Formula & System & Method & Remark & Result \\
\hline
amorphous Ga-Zn oxide (Ga:Zn = 1:5) & O atom (of a hydroxyl; neighbours Zn at 1.98 Å (which has 4 O), Zn at 2.12 Å (4 O), Zn at 2.25 Å (3 O); H at 0.994 Å; 0.99 Å from the defect) at interstitial H (charge -1; as a hydroxyl; nearest metals Zn at 2.5 Å, Zn at 2.5 Å, Zn at 2.8 Å, Zn at 2.9 Å and Ga at 3.0 Å) & LAK on r²SCAN geometries & such values missed their lab check; a learned potential made the glass; metals trap two of the electrons, and in HSE06 such forms are almost never as stable as charge +1; includes a lasting rearrangement of the glass & nuclear quadrupole coupling constant C_Q of ¹⁷O -4.38 MHz; asymmetry parameter of the nuclear quadrupole interaction 0.44 \\
amorphous InGaO_x (In/Ga = 1/5) & O atom (bonded to 1 In and 2 Ga at 1.84 to 2.26 Å), quenched, defect-free, sample ID 3 & r²SCAN with semicore states & such values missed their lab check; a learned potential made the glass & nuclear quadrupole coupling constant C_Q of ¹⁷O 6.12 MHz \\
amorphous In-Ga-Zn oxide (In:Ga:Zn = 3:2:1) & O atom (bonded to 1 In, 1 Ga and 2 Zn; 2.73 Å from the defect) at an O vacancy with one H 2.9 Å away (charge -1; as H on metal; the missing O was bonded to 1 In, 1 Ga and 2 Zn; the metals nearest to the vacant site are Ga at 1.7 Å, In at 1.9 Å, Zn at 2.2 Å, Zn at 2.3 Å and In at 3.6 Å) & LAK on r²SCAN geometries & such values missed their lab check; a learned potential made the glass; it may ionize in a larger cell; metals trap two of the electrons, and in HSE06 such forms are almost never as stable as charge +1 & nuclear quadrupole coupling constant C_Q of ¹⁷O -2.98 MHz \\
amorphous InGaO_x (In/Ga = 1/2) & O atom (bonded to 1 In and 3 Ga at 1.86 to 2.34 Å), quenched, defect-free, sample ID 6 & r²SCAN with semicore states & such values missed their lab check; a learned potential made the glass; the sign means little, as η is near 1 & nuclear quadrupole coupling constant C_Q of ¹⁷O -3.41 MHz \\
amorphous InZnO_x (In/Zn = 1/5) & O atom (bonded to 1 In and 3 Zn; 3.06 Å from the defect) at an O vacancy (charge 0; the missing O was bonded to 1 In and 3 Zn; nearest metals Zn at 1.7 Å, Zn at 1.9 Å, Zn at 2.0 Å, In at 2.6 Å and Zn at 3.1 Å) & r2SCAN & such values missed their lab check; a learned potential made the glass; it may ionize in a larger cell & nuclear quadrupole coupling constant C_Q of ¹⁷O 1.76 MHz; asymmetry parameter of the nuclear quadrupole interaction 0.78 \\
amorphous In-Zn oxide (In:Zn = 1:1) & O atom (bonded to 2 In and 1 Zn at 1.94 to 2.23 Å), defect-free, quenched sample 7 & LAK on r²SCAN geometries & such values missed their lab check; a learned potential made the glass & nuclear quadrupole coupling constant C_Q of ¹⁷O -4.79 MHz \\
amorphous In-Ga-Zn oxide (In:Ga:Zn = 1:3:6) & O atom (bonded to 4 Zn; 3.71 Å from the defect) at an O vacancy (charge +2; the missing O was bonded to 2 Ga and 1 Zn; nearest metals Ga at 1.6 Å, Ga at 2.0 Å, Zn at 2.4 Å, Ga at 3.3 Å and Zn at 3.3 Å) & HSE06 on r²SCAN geometries & such values missed their lab check; a learned potential made the glass; includes a lasting rearrangement of the glass & nuclear quadrupole coupling constant C_Q of ¹⁷O 2.09 MHz \\
amorphous In-Ga-Zn oxide (In:Ga:Zn = 2:1:3) & O atom (bonded to 3 In and 1 Zn; 2.78 Å from the defect) at an O vacancy (charge 0; the missing O was bonded to 2 In and 2 Zn; nearest metals In at 1.3 Å, Zn at 2.1 Å, In at 2.4 Å, Zn at 3.1 Å and Zn at 3.1 Å) & HSE06 on r²SCAN geometries & such values missed their lab check; a learned potential made the glass & nuclear quadrupole coupling constant C_Q of ¹⁷O 2.83 MHz \\
In-Ga-Zn oxide (amorphous, 1:1:4 metal atomic ratio) & O atom (bonded to 4 Zn at 1.93 to 2.05 Å), quenched, defect-free, sample ID 6 & r²SCAN with semicore states & such values missed their lab check; a learned potential made the glass & nuclear quadrupole coupling constant C_Q of ¹⁷O 3.59 MHz \\
In-Ga-Zn oxide (amorphous, 5:1:6 metal atomic ratio) & O atom (bonded to 4 In; 3.80 Å from the defect) at an O vacancy with one H 2.0 Å away (charge -1; as H on metal; the missing O was bonded to 1 In, 1 Ga and 1 Zn; the metals nearest to the vacant site are Zn at 1.6 Å, Ga at 1.7 Å, In at 2.3 Å, Zn at 3.4 Å and In at 3.4 Å) & HSE06 on r²SCAN geometries & such values missed their lab check; a learned potential made the glass; it may ionize in a larger cell; metals trap two of the electrons, and in HSE06 such forms are almost never as stable as charge +1 & nuclear quadrupole coupling constant C_Q of ¹⁷O 2.13 MHz \\
amorphous In-Ga-Zn oxide (In:Ga:Zn = 1:4:1) & O atom (bonded to 1 In and 2 Ga; to 2 In and 2 Ga without the defect; 2.84 Å from the defect) at interstitial H (charge -1; as a hydroxyl; nearest metals Ga at 2.4 Å, Ga at 2.5 Å, In at 2.5 Å, Ga at 3.3 Å and Ga at 3.5 Å) & LAK on r²SCAN geometries & such values missed their lab check; a learned potential made the glass; the structure isn't a minimum in HSE06; metals trap two of the electrons, and in HSE06 such forms are almost never as stable as charge +1; includes a lasting rearrangement of the glass & nuclear quadrupole coupling constant C_Q of ¹⁷O 5.79 MHz \\
In-Ga-Zn oxide (amorphous, 4:1:1 metal atomic ratio) & O atom (of a hydroxyl; neighbours Ga at 1.94 Å (which has 4 O), In at 2.20 Å (3 O), In at 2.32 Å (6 O); H at 1.019 Å; 1.02 Å from the defect) at interstitial H (charge -1; as a hydroxyl; nearest metals Ga at 2.5 Å, Ga at 2.5 Å, In at 2.6 Å, In at 2.7 Å and In at 2.8 Å) & HSE06 on r²SCAN geometries & such values missed their lab check; a learned potential made the glass; the structure isn't a minimum in HSE06; metals trap two of the electrons, and in HSE06 such forms are almost never as stable as charge +1; the sign means little, as η is near 1 & nuclear quadrupole coupling constant C_Q of ¹⁷O -3.87 MHz; asymmetry parameter of the nuclear quadrupole interaction 1 \\
amorphous In-Ga oxide (In:Ga = 2:1) & O atom (bonded to 4 In; 3.26 Å from the defect) at interstitial H (charge +1; as a hydroxyl; nearest metals In at 2.5 Å, In at 2.6 Å, In at 2.8 Å, Ga at 2.9 Å and In at 3.0 Å) & r2SCAN & such values missed their lab check; a learned potential made the glass; includes a lasting rearrangement of the glass & nuclear quadrupole coupling constant C_Q of ¹⁷O 1.32 MHz; asymmetry parameter of the nuclear quadrupole interaction 0.75 \\
In-Ga-Zn oxide (amorphous, 2:3:1 metal atomic ratio) & O atom (bonded to 2 In and 1 Ga; 3.68 Å from the defect) at interstitial H (charge -1; as a hydroxyl; nearest metals In at 2.6 Å, Ga at 2.6 Å, In at 2.7 Å, Ga at 2.8 Å and In at 2.8 Å) & LAK on r²SCAN geometries & such values missed their lab check; a learned potential made the glass; metals trap two of the electrons, and in HSE06 such forms are almost never as stable as charge +1; includes a lasting rearrangement of the glass & nuclear quadrupole coupling constant C_Q of ¹⁷O 5.10 MHz \\
amorphous InZnO_x (In/Zn = 1/3) & O atom (bonded to 4 Zn; 2.91 Å from the defect) at an O vacancy holding one H (charge -1; as H on metal; the missing O was bonded to 2 In and 1 Zn; nearest metals Zn at 1.9 Å, In at 2.1 Å, In at 2.2 Å, Zn at 2.6 Å and Zn at 2.9 Å) & LAK on r²SCAN geometries & such values missed their lab check; a learned potential made the glass; it may ionize in a larger cell; metals trap two of the electrons, and in HSE06 such forms are almost never as stable as charge +1 & nuclear quadrupole coupling constant C_Q of ¹⁷O -2.68 MHz \\
amorphous In-Ga-Zn oxide (In:Ga:Zn = 2:1:2) & O atom (bonded to 2 In and 1 Ga; 3.74 Å from the defect) at an O vacancy (charge +2; the missing O was bonded to 3 In and 1 Zn; nearest metals Zn at 2.0 Å, In at 2.2 Å, In at 2.6 Å, Zn at 2.8 Å and In at 3.2 Å) & HSE06 on r²SCAN geometries & such values missed their lab check; a learned potential made the glass & nuclear quadrupole coupling constant C_Q of ¹⁷O 4.37 MHz \\
amorphous Ga-Zn oxide (Ga:Zn = 5:1) & O atom (bonded to 3 Ga at 1.85 to 1.93 Å), defect-free, quenched sample 7 & r²SCAN with semicore states & such values missed their lab check; a learned potential made the glass & nuclear quadrupole coupling constant C_Q of ¹⁷O 5.01 MHz \\
amorphous In-Zn oxide (In:Zn = 1:2) & O atom (bonded to 4 Zn; 2.93 Å from the defect) at an O vacancy holding two H (charge +2; as one H on metal and a hydroxyl; the missing O was bonded to 2 In and 2 Zn; nearest metals Zn at 1.9 Å, In at 2.4 Å, Zn at 2.7 Å, In at 2.7 Å and Zn at 3.1 Å) & LAK on r²SCAN geometries & such values missed their lab check; a learned potential made the glass & nuclear quadrupole coupling constant C_Q of ¹⁷O -3.50 MHz \\
amorphous InZnO_x (In/Zn = 2/1) & O atom (bonded to 2 In and 2 Zn; 3.50 Å from the defect) at interstitial H (charge -1; as H on metal; nearest metals Zn at 1.6 Å, Zn at 1.7 Å, In at 2.9 Å, In at 3.3 Å and Zn at 3.6 Å) & LAK on r²SCAN geometries & such values missed their lab check; a learned potential made the glass; usually not the lowest form at this charge; includes a lasting rearrangement of the glass & nuclear quadrupole coupling constant C_Q of ¹⁷O 1.29 MHz \\
amorphous In-Ga-Zn oxide (In:Ga:Zn = 1:3:2) & O atom (bonded to 1 In and 2 Zn at 1.89 to 2.04 Å), defect-free, quenched sample 8 & LAK on r²SCAN geometries & such values missed their lab check; a learned potential made the glass & nuclear quadrupole coupling constant C_Q of ¹⁷O 5.17 MHz \\
In-Ga-Zn oxide (amorphous, 2:1:1 metal atomic ratio) & O atom (bonded to 1 In, 1 Ga and 2 Zn at 1.88 to 2.23 Å), quenched, defect-free, sample ID 8 & r²SCAN with semicore states & such values missed their lab check; a learned potential made the glass & nuclear quadrupole coupling constant C_Q of ¹⁷O 4.01 MHz \\
amorphous GaZnO_x (Ga/Zn = 2/1) & O atom (bonded to 2 Ga and 2 Zn; 2.41 Å from the defect) at an O vacancy holding two H (charge 0; as two H on metals; the missing O was bonded to 2 Ga and 2 Zn; nearest metals Ga at 2.2 Å, Ga at 2.4 Å, Zn at 2.5 Å, Zn at 2.6 Å and Ga at 3.6 Å) & LAK on r²SCAN geometries & such values missed their lab check; a learned potential made the glass & nuclear quadrupole coupling constant C_Q of ¹⁷O 1.86 MHz \\
amorphous GaZnO_x (Ga/Zn = 1/1) & O atom (bonded to 2 Ga and 1 Zn; 3.54 Å from the defect) at an O vacancy with one H 2.5 Å away (charge -1; as H on metal; the missing O was bonded to 1 Ga and 2 Zn; the metals nearest to the vacant site are Ga at 1.6 Å, Zn at 1.7 Å, Zn at 2.2 Å, Ga at 2.9 Å and Ga at 3.3 Å) & LAK on r²SCAN geometries & such values missed their lab check; a learned potential made the glass; metals trap two of the electrons & nuclear quadrupole coupling constant C_Q of ¹⁷O 3.69 MHz \\
amorphous InGaO_x (In/Ga = 1/1) & O atom (neighbours Ga at 1.85 Å (which has 5 O), In at 2.19 Å (3 O), In at 2.27 Å (5 O), In at 2.33 Å (6 O); 2.75 Å from the defect) at an O vacancy holding one H (charge +1; as H on metal; the missing O was bonded to 3 In and 1 Ga; nearest metals In at 2.5 Å, In at 2.5 Å, In at 2.7 Å, Ga at 2.7 Å and In at 3.0 Å) & LAK on r²SCAN geometries & such values missed their lab check; a learned potential made the glass; includes a lasting rearrangement of the glass & nuclear quadrupole coupling constant C_Q of ¹⁷O 2.19 MHz; asymmetry parameter of the nuclear quadrupole interaction 0.82 \\